{"compound": "K3PaTe4", "space_group": "Cmmm", "method": "r2SCAN+rVV10", "distance to the next valence band [eV]": 0.15}
{"compound": "CaCN2", "space_group": "R-3m", "method": "r²SCAN", "distance to the next valence band [eV]": 0.00}